Simulation summary

We ran TASK on r2SCAN geometries on Zn2SnO4 (P4122) with 12.5% Sb substitution for Sn (1.5×10²¹ cm⁻³) (periodic array of neutral dopants, at the undoped r2SCAN lattice, no spin-orbit coupling) (remark: not checked against measurements) and found that its electron–dopant scattering potential (rms matrix element × cell volume) for states 0.81 Å⁻¹ apart and 1.69 eV from the band edge is 96 eV Å³.

We ran TASK on r2SCAN geometries on Pb-doped SiGe (F-43m, 3.7×10²⁰ cm⁻³, 1.56% of Ge sites substituted) (ordered alloy, periodic array of neutral dopants, at the undoped r2SCAN lattice, no spin-orbit coupling) (remark: not checked against measurements) and found that its electron–dopant scattering potential (rms matrix element × cell volume) for states 0.57 Å⁻¹ apart and 0.04 eV from the band edge is 2 eV Å³.

We ran r2SCAN on Ga-site-doped GaN (P63mc, [Sc]/([Sc]+[Ga]) = 2.78%, N_Sc = 1.2×10²¹ cm⁻³) (periodic array of neutral dopants, at the undoped r2SCAN lattice, no spin-orbit coupling) (remark: not checked against measurements) and found that its electron–dopant scattering potential (rms matrix element × cell volume) for states 0.61 Å⁻¹ apart and 1.21 eV from the band edge is 22 eV Å³.

We ran HSE06 on r2SCAN geometries on Sb-doped MgZnO2 (Pmc2₁), 6.25% Sb_Zn, 1.3×10²¹ cm⁻³ (ordered alloy, periodic array of neutral dopants, at the undoped r2SCAN lattice, site symmetry m, no spin-orbit coupling) (remark: not checked against measurements; another form is close in energy, and other methods may prefer it) and found that its electron–dopant scattering potential (rms matrix element × cell volume) for states 0.74 Å⁻¹ apart and 1.26 eV from the band edge is 260 eV Å³.

We ran r2SCAN on In2O3 (Ia-3) with S on 2.08% of the O sites (9.5×10²⁰ cm⁻³) (periodic array of neutral dopants, at the undoped r2SCAN lattice, no spin-orbit coupling) (remark: not checked against measurements) and found that its electron–dopant scattering potential (rms matrix element × cell volume) for states 0.62 Å⁻¹ apart and 1.21 eV from the band edge is 29 eV Å³.

We ran r2SCAN on anatase TiO2 (I41/amd) with W on 3.12% of the Ti sites (9.1×10²⁰ cm⁻³) (periodic array of neutral dopants, at the undoped r2SCAN lattice, no spin-orbit coupling) (remark: not checked against measurements) and found that its electron–dopant scattering potential (rms matrix element × cell volume) for states 0.66 Å⁻¹ apart and 0.12 eV from the band edge is 41 eV Å³.

We ran r2SCAN on rutile GeO2 (P42/mnm) with Mo/(Mo+Ge) = 2.08% (7.5×10²⁰ cm⁻³) (periodic array of neutral dopants, at the undoped r2SCAN lattice, no spin-orbit coupling) (remark: not checked against measurements) and found that its electron–dopant scattering potential (rms matrix element × cell volume) for states 0.62 Å⁻¹ apart and 1.07 eV from the band edge is 38 eV Å³.

We ran r2SCAN on Si-doped InSb (F-43m, 2.3×10²⁰ cm⁻³, 1.56% of In sites substituted) (periodic array of neutral dopants, at the undoped r2SCAN+rVV10 lattice, no spin-orbit coupling) (remark: not checked against measurements) and found that its electron–dopant scattering potential (rms matrix element × cell volume) for states 0.83 Å⁻¹ apart and 0.75 eV from the band edge is 320 eV Å³.

When Sb-doped diamond (Fd-3m) with [Sb] = 5.5×10²¹ cm⁻³ (3.12 at.% on C sites) (periodic array of neutral dopants, at the undoped r2SCAN lattice, no spin-orbit coupling) is calculated with LAK on r2SCAN geometries (remark: not checked against measurements), the electron–dopant scattering potential (rms matrix element × cell volume) for states 1.25 Å⁻¹ apart and 0.34 eV from the band edge is 22 eV Å³.

When Lu-substituted beta-Ga2O3 (C2/m, Ga-site fraction 1.67%, dopant concentration 6.3×10²⁰ cm⁻³) (periodic array of neutral dopants, site beside 6 O, at the undoped r2SCAN lattice, no spin-orbit coupling) is calculated with r2SCAN (remark: not checked against measurements), the electron–dopant scattering potential (rms matrix element × cell volume) for states 0.56 Å⁻¹ apart and 0.92 eV from the band edge is 25 eV Å³.

When Zn-site-doped ZnO (P63mc, [Ge]/([Ge]+[Zn]) = 2.78%, N_Ge = 1.2×10²¹ cm⁻³) (periodic array of neutral dopants, at the undoped r2SCAN lattice, site symmetry 3m, no spin-orbit coupling) is calculated with HSE06 on r2SCAN geometries (remark: not checked against measurements; another form is close in energy, and other methods may prefer it), the electron–dopant scattering potential (rms matrix element × cell volume) for states 0.60 Å⁻¹ apart and 1.05 eV from the band edge is 150 eV Å³.

We ran LAK on r2SCAN geometries on N-site-doped InN (P63mc, [Se]/([Se]+[N]) = 6.25%, N_Se = 2.0×10²¹ cm⁻³) (periodic array of neutral dopants, at the undoped r2SCAN lattice, no spin-orbit coupling) (remark: not checked against measurements) and found that its electron–dopant scattering potential (rms matrix element × cell volume) for states 0.55 Å⁻¹ apart and 1.44 eV from the band edge is 42 eV Å³.